Q: What does HSE06 on r2SCAN geometries give for an O atom (bonded to 3 In and 1 Ga; 3.07 Å from the defect) at interstitial H (charge -1; as H on metal; nearest metals In at 1.8 Å, In at 1.8 Å, Ga at 2.7 Å, Ga at 3.1 Å and In at 3.2 Å) in amorphous-phase InGaZnO₄ (remark: such values missed their lab check; a learned potential made the glass; usually not the lowest form at this charge)?
A: The ¹⁷O quadrupole coupling constant (C_Q) is 1.81 MHz.

Task: estimate the PBE0-D3(BJ) result for the gas-phase reaction SiMeCl3 + NH3 → SiCl3(NH2) + CH4.
Answer: reaction enthalpy at 298 K -50.1 kJ mol⁻¹ and ΔS(298 K, 1 bar) for the reaction 3 J/(mol K)

Task: estimate the r2SCAN+rVV10 on rescaled r2SCAN geometries result for a neutral Ta vacancy in Ta2N (space group P-31m) (removed Ta referred to the pure element) (remark: not checked against measurements).
Answer: E_f 2.65 eV

Q: What does r2SCAN with HSE06 band edges give for the point defect Ni(Cu) in cubic Cu₂O (space group No. 224) (with the pure elements as reservoirs) (remark: not checked against measurements)?
A: The defect formation energy E^f for a mid-gap Fermi level is 0.37 eV and the energetically most favorable charge state, Fermi level halfway between VBM and CBM is 0.00 e.

Task: estimate the PBEsol ΔSCF on HSE06 geometries result for an Al atom (bonded to 3 O at 1.76 to 1.78 Å and 1 N at 1.82 Å; bonded to the added N; 0.5 Å into the amorphous Al2O3 from the interface) at an O vacancy with added NH (charge 0; 1.2 Å into the amorphous InGaZnO4 from the interface) in a stack of amorphous Al2O3 on amorphous InGaZnO4 (remark: atoms' shifts narrowly missed their lab check; one small model of the interface; the frozen core made Al's shifts 12% off in test molecules).
Answer: Al 2p binding energy shift relative to the average inside the defect-free amorphous Al₂O₃ -0.40 eV, initial-state contribution to the Al 2p core-level shift relative to the mean line position inside defect-free amorphous Al₂O₃ -0.21 eV and final-state contribution to the Al 2p core-level shift relative to the mean line inside defect-free amorphous Al₂O₃ -0.19 eV

Q: What does DFT-r2SCAN give for a single Mo interstitial in silicon-rich amorphous SiN:H with 13% H content (charge 0, mean over cells' lowest sites) (remark: the glass is a bond-switching model)?
A: The total spin magnetic moment is 1 μB.

Q: What does optB88-vdW//rev-vdW-DF2 give for CH₂NH_ads → CHNH_ads + H_ads on silicon-terminated Mo₃Si(110) (remark: not checked against measurements)?
A: The reaction energy for separately adsorbed reactants and products is 0.54 eV.

Task: estimate the harmonic transition-state theory on RPBE//rev-vdW-DF2 result for CoH(PF₃)₂(a) → Co(PF₃)₂(a) + H(a) on CoSi(100)-Co/Si.
Answer: log10 of the forward rate constant in s⁻¹ at 200 °C 9.0, log10 of the forward rate constant in s⁻¹ at 300 °C 9.8 and log10 of the forward rate constant in s⁻¹ at 400 °C 10.4

Q: What does DFT-r2SCAN give for wurtzite Ga0.75Sc0.25N with Gd on 16.7% of the cation sites (stress-free, one quasi-random Ga28Sc12Gd8N48 cell, single domain) (remark: not checked against measurements)?
A: The stiffness matrix element C11 is 238 GPa, the stiffness matrix element C12 is 131 GPa, the stiffness matrix element C13 is 117 GPa, the stiffness matrix element C33 is 196 GPa and the stiffness matrix element C44 is 69 GPa.

Task: estimate the ωB97M-V//ωB97X-D3(BJ) result for the gas-phase dissociative electron attachment e⁻ + MgH(NHMe) → Mg(NHMe) + H⁻ (remark: not checked against measurements).
Answer: thermodynamic threshold (T = 0 K) 2.33 eV

Q: What does HSE06 ΔSCF on r2SCAN+rVV10 geometries give for a C atom (in C12H31AlN3; bonded to 2 H, N and C; C-N 1.45 Å, C-C 1.53 Å; one of 4 alike) of reacted Al(NEt2)3 (turned into C12H31AlN3 (with H from the slab, on O)) on hydroxylated α-cristobalite SiO₂(101) (single silanols, 4.9 OH/nm²) (coverage 0.61 per nm²) (remark: not checked against measurements; other products may be lower)?
A: The core-level C 1s binding-energy shift (relative to C bonded to 2 H, N and C in gaseous Al(NEt2)3) is 0.13 eV.

Task: estimate the DFT-r2SCAN result for an O atom (bonded to 4 Zn at 1.92 to 2.03 Å) in amorphous multicomponent oxide with In, Ga and Zn cations in a mole ratio of 1:3:6 (defect-free, quenched sample 2) (remark: such values missed their lab check; a learned potential made the glass).
Answer: ¹⁷O quadrupole coupling constant (C_Q) 1.63 MHz and asymmetry parameter of the nuclear quadrupole interaction 0.32

Q: What does RPBE//rev-vdW-DF2 give for BCl₂(a) → BCl(a) + Cl(a) on the Ni(111) facet?
A: The forward activation barrier from the adsorbed reactant is 0.10 eV.

Task: estimate the RPBE//rev-vdW-DF2 result for an adlayer of CH3O on Si-terminated C49-TiSi2(021) (axes a < c < b) (1.36 nm² cell) (remark: not checked against measurements; the surface itself rearranges).
Answer: mean formation energy per adsorbate at 8.8 per nm², referenced to CH₄(g), H₂O(g) and H₂(g) 0.95 eV and mean formation energy per adsorbate at 9.6 per nm², referenced to CH₄(g), H₂O(g) and H₂(g) 1.03 eV

Q: What does DFT-PBEsol give for Pca2₁ Hf₀.₅Zr₀.₅O₂ with 6.25% Gd on cation sites, compensated by vacancies on 1.56% of O sites ((111) film at +2% biaxial strain, one quasi-random Hf15Zr15Gd2O63 cell, uniform polarization reversal with oxygen crossing the cation planes, through Pbcm) (remark: the same calculation in r2SCAN+rVV10 missed its lab check; real films switch at far lower fields)?
A: The intrinsic coercive field from the maximum slope of the switching path, forward is 18.6 MV/cm and the backward-switching intrinsic E_c, from the steepest gradient of the energy–polarization path is 17.3 MV/cm.

Task: estimate the LAK on r2SCAN geometries result for a Zn atom (bonded to 4 O; 2.78 Å from the defect) at interstitial H (charge -1; as a hydroxyl; nearest metals In at 2.5 Å, In at 2.6 Å, In at 2.7 Å, Zn at 2.8 Å and In at 2.8 Å) in amorphous In-Ga-Zn oxide (In:Ga:Zn = 3:1:1) (remark: such values missed their lab check; a learned potential made the glass; metals trap two of the electrons, and in HSE06 such forms are almost never as stable as charge +1; includes a lasting rearrangement of the glass).
Answer: electric quadrupole interaction constant C_Q(⁶⁷Zn) 31.2 MHz

Q: What does LAK on r2SCAN geometries give for an O atom (bonded to 2 In, 1 Ga and 1 Zn; 2.73 Å from the defect) at interstitial H (charge +1; as a hydroxyl; nearest metals Zn at 2.3 Å, Ga at 2.4 Å, Zn at 2.7 Å, In at 2.8 Å and Ga at 2.9 Å) in amorphous multicomponent oxide with In, Ga and Zn cations in a mole ratio of 3:1:2 (remark: such values missed their lab check; a learned potential made the glass)?
A: The ¹⁷O quadrupole coupling constant (C_Q) is 3.31 MHz.

Q: What does r2SCAN+rVV10//rev-vdW-DF2 give for cleavage of Al(C₂H₅)₃F* into Al(C₂H₅)₂F* and C₂H₅* on γ-TiAl(110) terminated by Al (remark: this method puts whole depositions too far uphill; the slab's lower magnetic state isn't used)?
A: The reaction energy for separately adsorbed reactants and products is -0.40 eV.

Q: What does harmonic transition-state theory on r2SCAN+rVV10//rev-vdW-DF2 give for AlH₂Cl(a) → AlH₂(a) + Cl(a) on NiAl(110)-Al/Ni (remark: the same calculation in rev-vdW-DF2 missed its lab check on barriers; no saddle was found on the path)?
A: The log10 of the forward rate constant in s⁻¹ at 200 °C is 8.4, the log10 of the forward rate constant in s⁻¹ at 300 °C is 9.4, the log10 of the forward rate constant in s⁻¹ at 400 °C is 10.1, the log10 of the reverse rate coefficient in s⁻¹ per surface site at 300 °C, for unit coverages of the reacting species is 13.1 and the log10 of the reactive sticking coefficient at 300 °C is 0.0.

Q: What does DFT-r2SCAN give for a Ga atom (bonded to 5 O at 1.82 to 2.13 Å) in amorphous In-Ga oxide (In:Ga = 1:5) (defect-free, quenched sample 1) (remark: such values missed their lab check; a learned potential made the glass)?
A: The ⁷¹Ga quadrupolar coupling constant C_Q is 13.4 MHz and the asymmetry parameter of the nuclear quadrupole interaction is 0.81.

Task: estimate the r2SCAN+rVV10 result for one Ni atom on free-standing monolayer 1H-WS2 with O in place of one S of the upper face (where it lands from above) (remark: this method missed its lab check).
Answer: z coordinate relative to the sheet's mid-plane 2.39 Å

Q: What does r2SCAN+rVV10 give for Pca2₁ HfO₂ with 3.12% Ba on cation sites, compensated by vacancies on 1.56% of O sites ((001) film at -3% biaxial strain, one quasi-random Hf31BaO63 cell, single domain, axis 1 the long one and 3 along the polarization as counted from fluorite)?
A: The clamped-ion component C33 of the elastic tensor is 460 GPa.

Q: What does scalar-relativistic CCSD(T) give for an isolated pair of neutral Si and Ni atoms (lowest electronic state found, relative to the separate atoms) (remark: not checked against measurements)?
A: The E_int at R = 0.2 Å is 7483.6 eV, the E_int at R = 0.25 Å is 4747.9 eV, the E_int at R = 0.3 Å is 3096.4 eV, the E_int at R = 0.35 Å is 2097.8 eV, the E_int at R = 0.4 Å is 1462.9 eV and the E_int at R = 0.45 Å is 1047.3 eV.

Task: estimate the one-shot HSE06 on r2SCAN+rVV10 orbitals and geometries result for a freestanding (011)-oriented ZrO₂ thin film 8 cation layers thick, cut from the ferroelectric orthorhombic Pca2_1 phase (polar axis c, with 3 HCl taken up on each face per 38 Å² cell) (remark: this method missed its lab check; it may have no barrier to the lower form; some molecules are loosely bound and turn easily; sensitive to the arrangement of H; only metastable; the k-mesh can miss a band edge).
Answer: ionisation energy I from bulk E_v at the surface with positive bound charge 8.73 eV and ionization energy from the bulk VBM at the negative polar surface 9.89 eV